{"formula": "Ba3HfSnSe4S3", "sg": "P63", "case": "(12-31) surface", "xc": "r2SCAN+rVV10", "γ_surf [J/m^2]": 0.58}
{"formula": "tetragonal magnesium molybdenum oxide Mg5Mo6O15", "sg": "#119", "xc": "DFT-HSE06", "calculated min. direct gap [eV]": 0.62}
{"formula": "monoclinic Ba2ZnGa intermetallic", "sg": "#11", "xc": "DFT-r2SCAN", "shear elastic modulus [GPa]": 13, "modulus of elasticity [GPa]": 33}
{"formula": "monoclinic cesium thallium telluride CsTlTe", "sg": "#11", "xc": "DFT-r2SCAN", "V/N [Å^3/atom]": 44.8}
{"formula": "rhombohedral Nb5WOs2 intermetallic", "sg": "#166", "case": "(12-38)-oriented surface", "xc": "DFT-r2SCAN", "γ_surf [J/m^2]": 3.03}
{"formula": "kyanite-type Al2GeO5", "sg": "#2", "xc": "DFT-HSE06", "enthalpy of formation [eV atom⁻¹]": -2.62}
{"formula": "tetragonal gallium zirconium nitride GaZr4N4", "sg": "#99", "xc": "DFT-r2SCAN", "V/N [Å^3/atom]": 13.2}
{"formula": "Ba4GeO3", "sg": "Cmcm", "case": "(110) surface", "xc": "DFT-r2SCAN", "molecular NH3 adsorption energy (DFT, r2SCAN) [eV]": -0.66}
{"formula": "trigonal Zr3NbAl2 intermetallic", "sg": "#164", "xc": "DFT-r2SCAN", "V/N [Å^3/atom]": 19.7}
{"formula": "HfAl4C4", "sg": "P-3m1", "xc": "DFT-r2SCAN", "V/N [Å^3/atom]": 11.7}
{"formula": "trigonal La7 O48 Sb9 Ti8", "sg": "#143", "xc": "DFT-HSE06", "ρ [g/cc]": 5.49}
{"formula": "orthorhombic Al2 Be1 N4 Si1", "sg": "#31", "xc": "DFT-r2SCAN", "ρ [g/cc]": 3.25, "energy above the convex hull of competing phases [meV per atom]": 26, "cohesive energy [eV atom⁻¹]": 5.84}
{"formula": "InAl2P3", "sg": "Cmc21", "xc": "DFT-r2SCAN", "enthalpy of formation [eV atom⁻¹]": -0.62}
{"formula": "monoclinic Cs2 Ge1 Mg1 Se2 Te2", "sg": "#15", "xc": "HSE06+D3", "enthalpy of formation [eV atom⁻¹]": -0.99}
{"formula": "triclinic rubidium scandium hafnium sulfide RbSc13Hf6S32", "sg": "#2", "xc": "r2SCAN+rVV10", "V/N [Å^3/atom]": 23.1}
{"formula": "trigonal Ba2 Mg1 O9 Sr1 Ta2", "sg": "#164", "xc": "r2SCAN+U, scaled to measurement", "r²SCAN+U emission energy E_em of Mn²⁺ [eV]": 1.68}
{"formula": "Ni7Pd2", "sg": "Immm", "xc": "DFT-r2SCAN", "shear elastic modulus [GPa]": 89, "modulus of elasticity [GPa]": 231}
{"formula": "CoIr3", "sg": "I4/mmm", "xc": "DFT-r2SCAN", "V/N [Å^3/atom]": 13.6}
{"formula": "K2Ca7", "sg": "P-3m1", "xc": "r2SCAN+rVV10", "ρ [g/cc]": 1.40, "energy above the convex hull of competing phases [meV per atom]": 43, "cohesive energy [eV atom⁻¹]": 1.88, "N(E_F) [per eV per atom]": 0.64}
{"formula": "monoclinic Nb1 Se1 Te1", "sg": "#11", "xc": "rev-vdW-DF2", "V/N [Å^3/atom]": 24.0}
{"formula": "rhombohedral rubidium lanthanum fluoride RbLaF4", "sg": "#166", "case": "element: F, temperature: 800, vacancies: 0", "xc": "PET-MAD corrected by r2SCAN+U, by classical dynamics", "remark": "from a line fitted to a curved Arrhenius plot", "activation energy of fluorine self-diffusion in the defect-free crystal from molecular dynamics with a DFT-corrected interatomic potential [eV]": 0.54}
{"formula": "trigonal Al4 Ca1 O16 Si4 Sn1", "sg": "#147", "xc": "r2SCAN+rVV10", "shear elastic modulus [GPa]": 45, "modulus of elasticity [GPa]": 118}
{"formula": "trigonal Sb1 Si17 Tl1", "sg": "#156", "xc": "DFT-r2SCAN", "ρ [g/cc]": 3.20, "energy above the convex hull of competing phases [meV per atom]": 50, "cohesive energy [eV atom⁻¹]": 4.37}
{"formula": "tetragonal cadmium niobium oxide Cd2Nb2O7", "sg": "#109", "xc": "DFT-HSE06", "calculated electronic band gap [eV]": 3.59}